Computed values

With HISS, we obtain for a NiSi2Zr(001) slab (space group Cmcm) (9.6 Å thin film) (remark: doubtful: it includes the strain energy of another functional's geometry) a specific surface energy of 1.72 J m-2.

Calculations on Hf3Zr3In8 (space group Amm2) with PET-MAD-S 1.6 (machine-learned potential) yield a V/N of 23.4 Å³/atom.

Calculations on an AsLaPt(11-20) slab (space group P-6m2) (6.5 Å thin film) with r²SCAN yield a DOS within ~0.2 eV of E_F of 0.339 states/eV per atom.

With r2SCAN+SOC, we obtain for AlAs2Hf6 (space group P-62m) a DOS within ~0.2 eV of E_F of 0.264 states/eV per atom.

Calculations on an AsCs2Tl(010) slab (space group P21/m) (9.9 Å thin film) with HSE12s yield an electron affinity (EA) of 1.64 eV.

With HSE, we obtain for the (11-20) surface of Hf3C2 (space group R-3m) (6.5 Å film) a DOS within ~0.2 eV of E_F of 0.416 states/eV per atom.

With r²SCAN, we obtain for an Al2O7V2(001) slab (space group C2/c) (14.5 Å thin film) an electron affinity (EA) of 4.96 eV.

With r²SCAN, we obtain for the (100) surface of WMo3C4 (space group Pmn21) (5.8 Å film) an electron work function of 4.38 eV.

With HSE, we obtain for bismuth replacing tin in O3PbSn (space group R-3) (substituted fraction x = 1/8) (remark: doubtful: it includes the strain energy of another functional's geometry) a substitution energy E_sub of 3.39 eV.

With GGA-PBEsol, we obtain for a (10-10) film of Zr3CoNi2Al3 (about 12 Å thick (on the ordered crystal's own axes), with Pt for the outermost Ni) a DOS within ~0.2 eV of E_F of 0.793 states/eV per atom.

With HISS, we obtain for a BiCoCuIn(010) slab (space group Pmc21) (5.5 Å thin film) (remark: doubtful) an electron work function of 4.37 eV.

With r²SCAN, we obtain for rhenium replacing indium in rock-salt InSe (substituted fraction x = 1/16) a unit-cell parameter a of 5.849 Å, an average of the 6 shortest interatomic distances from the doping site of 2.537 Å and a volumetric strain based on volume per atom of -0.809 %.